First-principles data

Formula & Space group & System & Functional & Remark & Result \\
\hline
amorphous indium gallium oxide with an atomic In:Ga ratio of 2:1 & - & O atom (bonded to 4 In; 2.85 Å from the defect) at an O vacancy (charge 0; the missing O was bonded to 2 In and 1 Ga; nearest metals In at 1.6 Å, Ga at 1.7 Å, In at 2.6 Å, In at 3.3 Å and In at 3.6 Å) & r²SCAN & such values missed their lab check; a learned potential made the glass & nuclear quadrupole coupling constant C_Q of ¹⁷O 2.83 MHz; quadrupolar asymmetry parameter η$_{Q}$ 0.45 \\
hydroxylated anatase TiO2(001), with 4.7 terminal OH per nm² & - & surface O atom (bonded to 2 H and Ti; donating an H bond to O; 0.1 Å above the adsorbate-free surface's top heavy atom) beside reacted SiH2I2 (split into H2ISi (on O) and I (on Ti)), coverage 0.78 per nm² & r²SCAN+rVV10 & the real surface's full reconstruction is left out; other products may be lower & length of the shortest oxygen–hydrogen bond 0.97 Å; maximum O–H bond length 1.05 Å; d(O–Ti) 2.02 Å; r(H···O) as hydrogen-bond donor 1.41 Å \\
4H-SiC & P63mc & Mg on Si's site next to S on C's site, 4H polytype, charge +1, spin 1/2, on the quasi-cubic site of C and the quasi-cubic site of Si, about C1 symmetry, nucleus: Si with 4 C at 1.85 to 1.89 Å, 1.85 Å from the atom with the most spin & r²SCAN on HSE06 geometries & - & local spin population from Voronoi analysis 0.002 electrons \\
a shorted capacitor of polar (Pca21) Hf0.5Zr0.5O2 (001) between Ti-ended TiN(111) electrodes & - & 8 cation planes thick, ordered alloy, rock-salt TiN strained to fit the film, abrupt single-domain model, polarization counted from cubic fluorite, with 1/2 O removed for each outermost cation at its top interface, at the bottom electrode & PBEsol on r²SCAN+rVV10 geometries & the same calculation in r2SCAN+rVV10 missed its lab check; includes any change in the interface's bonding & Φ$_{n}$(P away from electrode) − Φ$_{n}$(P toward electrode) 0.50 eV \\
tetragonal BaTiO$_{3}$ & P4mm, #99 & Pd-on-Ba substitution & HSE & the perfect host is probably unstable at 0 K & highest stable charge state 2 e \\
amorphous phase of In-Ga-Zn-O with 1:2:1 cation stoichiometry & - & Zn atom (bonded to 4 O; 2.99 Å from the defect) at an O vacancy holding one H (charge +1; as H on metal; the missing O was bonded to 2 In and 1 Ga; nearest metals Ga at 1.9 Å, In at 2.3 Å, In at 2.3 Å, Zn at 3.0 Å and In at 3.7 Å) & r²SCAN & such values missed their lab check; a learned potential made the glass & nuclear quadrupole coupling constant C_Q of ⁶⁷Zn -23.1 MHz; quadrupolar asymmetry parameter η$_{Q}$ 0.43 \\
CoSi2 & Fm-3m & Be on Si's site, rich limits set by the pure elements or spontaneous vacancies, ignoring other compounds & RPBE on r²SCAN geometries & not checked against measurements & Be impurity formation energy in the Co-rich limit, referenced to bulk Be 0.31 eV; Be impurity formation energy in the Si-rich limit, referenced to bulk Be 0.93 eV \\
adsorbate-free W(110) surface & - & ordered monolayer of the carboxylic acid C12H25NO2 (R-COOH → RCOO* + ½ H2, R = 11-aminoundecyl), 3.54 molecules per nm², 1 per cell & rev-vdW-DF2 & a carboxylate has bent over, and binds through its carbon too & N$_{gauche}$ in the tails 0 per cell; ⟨N$_{bonds}$⟩ (molecule–surface) 6 per molecule; mean bond length between adsorbate O and surface W 2.19 Å; mean bond length between adsorbate C and surface W 2.46 Å \\
WF$_{6}$ on the GaAs(100)-(2×2):As-S dimer surface & - & coverage 0.78 per nm², intact & r²SCAN+rVV10 & the gap nearly closes, so it's sensitive to the cell and method & shortest nonbonded F···As distance between adsorbate F and surface As 3.06 Å; largest change in W–F bond distance upon adsorption 0.016 Å \\
ZnS & P6$_{3}$mc, #186 & wurtzite structure, in tension along [10-10], other stresses relaxed & r²SCAN & - & stored elastic energy at 15% elongation 119.0 meV atom⁻¹; stored elastic energy at 15.4% elongation 124.9 meV atom⁻¹; stored elastic energy at 15.8% elongation 130.9 meV atom⁻¹; stored elastic energy at 17.5% elongation 153.9 meV atom⁻¹; stored elastic energy at 20% elongation 181.8 meV atom⁻¹ \\
GaP & - & Os-on-Ga substitution, charge +1, atom: P with 1 Os at 2.27 Å and 3 Ga at 2.41 Å, 2.3 Å from the defect & HSE06 ΔSCF on r²SCAN geometries & such values missed their lab check, which had only other elements; one k-point can split like atoms by about 0.3 eV & P 2p core-electron binding energy shift (ΔCEBE) relative to the pristine lattice 0.66 eV \\
quartz (SiO$_{2}$) & P3$_{2}$21, #154 & S-on-O substitution paired with a F-on-O substitution, charge 0, spin 1/2, about C1 symmetry, nucleus: S with 2 Si at 2.07 to 2.11 Å, part of the defect, 2.11 Å from the atom with the most spin & DD-PBE0 on HSE06 geometries & this charge is never the stable one & e²Qq/h of ³³S 21.7 MHz; local spin population from Voronoi analysis 0.130 electrons \\
monoclinic HfO2 & P21/c & Si on Hf's site next to Y on Hf's site, charge 0, spin 1/2, about C1 symmetry, nucleus: O with 3 Hf at 2.12 to 2.16 Å and 1 O at 2.13 Å, with the most spin & PBEsol on HSE06 geometries & a lower, rearranged state exists & ¹⁷O A$_{iso}$ -51.8 MHz; A$_{dip}$(¹⁷O) (A∥ = A$_{iso}$ + 2A_dip) -71.7 MHz; C$_{Q}$(¹⁷O) -5.91 MHz; local spin population from Voronoi analysis 0.450 electrons \\
the reaction Mo(acac)2* → Mo(CH3C(O)CHC(CH2)O)(acac)* + H* on Mo(111) & - & acac: acetylacetonate & RPBE//rev-vdW-DF2 & - & E$_{TS}$ − E$_{IS}$, with the adsorbed reactant as initial state 0.52 eV \\
reaction Ru(cod)(CO)3* + O* → Ru(cyclo[CCH2CH2CHCHCH2CH2CH])(CO)3* + OH* on Ru(0001) precovered with 7.5 O per nm² & - & 1.59 nm² cell, cod: 1,5-cyclooctadiene & rev-vdW-DF2 & - & transition-state C–H bond length for the bond being broken 1.35 Å; d$_{TS}$(H-O), forming bond 1.20 Å; magnitude of the imaginary vibrational wavenumber at the saddle point, slab kept rigid 1203 1/cm; net adsorbate charge at the transition state from Bader analysis -1.13 e; ZPE correction to the forward barrier -0.16 eV \\
NiCl$_{2}$* → NiCl* + Cl* on Si-terminated NiSi$_{2}$(111) with 15.6 Si/nm² preadsorbed & - & 1.15 nm² cell & rev-vdW-DF2 & this method missed its lab check on clean surfaces' barriers; an adsorbed state may be short-lived; it may split as it lands & E$_{TS}$ − E$_{IS}$, with the adsorbed reactant as initial state 0.03 eV \\
bare (100) surface of TiN & - & ordered monolayer of C6H6O (R-OH → RO* + ½ H2, R = phenyl), 3.74 molecules per nm², 1 per cell & rev-vdW-DF2 & this kind of calculation missed its lab check; such tilts were far too large & tail tilt angle θ from the surface normal 45 deg \\
amorphous phase of In-Ga-Zn-O with 4:1:1 cation stoichiometry & - & In atom (bonded to 5 O; 3.89 Å from the defect) at an O vacancy holding one H (charge -1; as H on metal; the missing O was bonded to 4 In; nearest metals In at 1.9 Å, In at 1.9 Å, In at 2.2 Å, In at 2.7 Å and In at 3.9 Å) & LAK on r²SCAN geometries & such values missed their lab check, which had only other elements; a learned potential made the glass; it may ionize in a larger cell; metals trap two of the electrons, and in HSE06 such forms are almost never as stable as charge +1 & nuclear quadrupole interaction constant C_Q(¹¹⁵In) 369 MHz \\
the reactant complex of the gas-phase ligand exchange TaH3I2 + BH3 → TaH4I + BH2I & - & singlet & ωB97X-D3(BJ) & - & entropy change from the isolated reactants at 298 K and 1 bar -157.7 J/(mol K); r_Ta–B (extra reactant–reactant bond) 2.18 Å; Mayer bond index of the additional Ta–B bond joining the two reactants 0.65; r_Ta–H (extra reactant–reactant bond) 2.01 Å; Mayer bond index of the additional Ta–H bond joining the two reactants 0.29; r_H–B (extra reactant–reactant bond) 1.27 Å \\
reaction AlI3* → AlI2* + I* on Al-terminated θ-CuAl2(001) precovered with 2.2 dmap per nm² & - & 1.83 nm² cell, dmap: 1-dimethylamino-2-propoxide & harmonic transition-state theory on optB88-vdW//rev-vdW-DF2 & the same calculation in rev-vdW-DF2 missed its lab check on clean surfaces' barriers; the surface itself rearranges; any barrier to entering the layer is left out; may be too fast, as any rise to the separated fragments isn't counted & log10 of the reactive sticking coefficient at 300 °C, neglecting site blocking by the layer 0.0 \\
aqueous oxidation of the Ge-Si bond of Ge(OH)-Si at a corner of a ten-atom cage cut from silicon and capped with H, as on a (111) face, with Si elsewhere (a cluster model of SiGe) by H2O2 & - & 3 further explicit waters, etchant at 1 mol/L, multistep oxidation & ωB97M-V/C-PCM//B3LYP-D4 & this method missed its lab check; ωB97M-V's barriers for Ge and SiGe are far above those from measured etch rates & free energy of activation ΔG$_{act}$ (25 °C, max. rise from reactants or any prior minimum) 85.4 kJ/mol; decadic logarithm of the Eyring–Polanyi rate per bond in s⁻¹ at 25 °C with etchant at 1 mol dm⁻³ -2.2 \\
amorphous phase of In-Ga-Zn-O with 1:4:1 cation stoichiometry & - & Ga atom (bonded to 4 O; to 5 O without the defect; 2.50 Å from the defect) at interstitial H (charge -1; as a hydroxyl; nearest metals Ga at 2.5 Å, Ga at 2.5 Å, Ga at 2.7 Å, Ga at 2.9 Å and Zn at 2.9 Å) & HSE06 on r²SCAN geometries & such values missed their lab check; a learned potential made the glass; metals trap two of the electrons, and in HSE06 such forms are almost never as stable as charge +1; includes a lasting rearrangement of the glass & C_Q(⁷¹Ga) -22.4 MHz \\
Ge & - & Co substitutional, at the measured lattice, charge -2, spin 3/2, about Td symmetry, nucleus: Ge with 4 Ge at 2.44 to 2.46 Å, 3.97 Å from the atom with the most spin, mean of 12 alike & HSE & the isotropic part lacks core polarization & isotropic component of the germanium-73 hyperfine tensor -4.06 MHz; ⁷³Ge dipolar hyperfine constant T (A∥ = a$_{iso}$ + 2T) -0.21 MHz \\
amorphous indium zinc oxide with an atomic In:Zn ratio of 1:2 & - & O atom (bonded to 2 In and 2 Zn; 3.89 Å from the defect) at interstitial H (charge -1; as a hydroxyl; nearest metals In at 2.5 Å, In at 2.6 Å, In at 2.8 Å, In at 2.9 Å and In at 3.3 Å) & HSE06 on r²SCAN geometries & such values missed their lab check; a learned potential made the glass; metals trap two of the electrons, and in HSE06 such forms are almost never as stable as charge +1; includes a lasting rearrangement of the glass; the sign means little, as η is near 1 & nuclear quadrupole coupling constant C_Q of ¹⁷O -1.24 MHz \\
Sn atom dissolved interstitially in amorphous Si$_{2}$N$_{2}$O & - & mean over cells' lowest sites & DD-PBE0 on r²SCAN geometries & not checked against measurements; a learned potential made the glass; the guest binds to a flaw of the glass in some cells & (2+/0) charge transition level above the VBM 2.45 eV \\
interstitial C at the coincidence interface of Si-terminated NiSi2(111) with N-terminated TiN(111) & - & one solute atom per 0.88 nm², matched at 7:12 surface cells, rotated by 10.9°, TiN strained by -2.8% and -2.8% & r²SCAN & this method missed its lab check; an idealized interface, with no sites tried inside the TiN; the conductor would break within itself first; the fracture surfaces are metastable & free-surface minus interface segregation energy per solute atom (Rice-Wang, negative = embrittling), with the solute on the NiSi$_{2}$ fracture surface -0.31 eV; areal change in work of separation caused by the solute (negative if embrittling), solute on the NiSi$_{2}$ fracture surface -0.06 J/m2 \\
amorphous indium zinc oxide with an atomic In:Zn ratio of 2:1 & - & O atom (bonded to 4 In; 2.99 Å from the defect) at an O vacancy holding one H (charge +1; as H on metal; the missing O was bonded to 4 In and 1 Zn; nearest metals Zn at 2.1 Å, In at 2.3 Å, In at 2.3 Å, In at 2.5 Å and In at 2.7 Å) & r²SCAN & not checked against measurements; a learned potential made the glass; without the cell's charged background, about 0.2 eV higher per unit of positive charge; with the core hole its sign may differ & O 1s BE shift (initial state only) vs. mean O BE of the defect-free film 0.37 eV; ΔE$_{B}$(O 1s, initial state) with respect to the same site in the defect-free cell 0.03 eV \\
second transition state in the aqueous cleavage of the Si-O bond of Si(OH)2-O in the ring Si(OH)2O(SiH2O)3 (a cluster model of SiO2) by H3PO4 with H3O⁺ & - & 3 further explicit waters, etchant at 1 mol/L, its parts already together, associative path; at this point: H transfer & ωB97M-V/SMD//B3LYP-D4 & - & Wiberg bond order between the central Si and the leaving O 0.71; net atomic charge of the silicon centre from intrinsic atomic orbitals 1.88 e; q$_{IAO}$(leaving O) -1.01 e \\
amorphous indium zinc oxide with an atomic In:Zn ratio of 1:3 & - & hydroxyl's O at interstitial H (charge +1) & HSE06 ΔSCF on r²SCAN geometries & a learned potential made the glass; without the cell's charged background, about 0.2 eV higher per unit of positive charge; some sites include a lasting rearrangement of the glass & O 1s BE shift vs. the defect-free film's O mean (average of 31 sites) 1.49 eV; minimum ΔE$_{B}$(O 1s) over 31 sites, referenced to the mean for O in the defect-free film 0.78 eV; highest of 31 site-resolved oxygen 1s binding-energy shifts, with the oxygen mean in the defect-free film taken as zero 2.64 eV; site-averaged oxygen 1s core-electron binding energy shift (ΔCEBE) for the 6 sites bonded to 2 indium and 1 zinc atoms, relative to the oxygen mean in the defect-free film 1.44 eV; site-averaged oxygen 1s core-electron binding energy shift (ΔCEBE) for the 4 sites bonded to 1 indium and 1 zinc atoms, relative to the oxygen mean in the defect-free film 0.90 eV; site-averaged oxygen 1s core-electron binding energy shift (ΔCEBE) for the 8 sites bonded to 1 indium and 2 zinc atoms, relative to the oxygen mean in the defect-free film 1.76 eV \\
tetragonal (P42/nmc) HfO2 with Nd on 6.25% of the cation sites and compensating vacancies on 1.56% of the O sites & - & clamped to the polar phase's (111) plane at -2% biaxial strain, in its own lowest orientation, one quasi-random Hf30Nd2O63 cell & HSE06 on r²SCAN+rVV10 geometries & not checked against measurements; the tetragonal cell is distorted, and is tetragonal only on average; 4f levels left out & energy of the highest filled state with respect to the polar Pca2_1 film's, with the anions as the alignment reference 0.01 eV; lowest unoccupied level relative to that of the polar Pca21 film, aligned at the anions 0.58 eV \\
amorphous Ga-Zn oxide (Ga:Zn = 2:1) & - & Ga atom (bonded to 4 O at 1.81 to 1.96 Å) (the lower in coupling of 2 such), defect-free, quenched sample 4 & r²SCAN & such values missed their lab check; a learned potential made the glass & C_Q(⁷¹Ga) 19.8 MHz; quadrupolar asymmetry parameter η$_{Q}$ 0.09 \\
MgO & - & Sc-on-Mg substitution paired with a Ga-on-Mg substitution, charge -1, spin 1/2, about C2v symmetry, nucleus: Ga with 6 O at 2.19 to 2.44 Å, part of the defect, 2.71 Å from the atom with the most spin & r²SCAN on HSE06 geometries & the isotropic part lacks core polarization; in a test radical the isotropic part was over 25% off the all-electron value & isotropic hf interaction constant a of ⁶⁹Ga -724 MHz; dipolar hyperfine coupling T(⁶⁹Ga) (A∥ = A$_{iso}$ + 2T) -11.7 MHz \\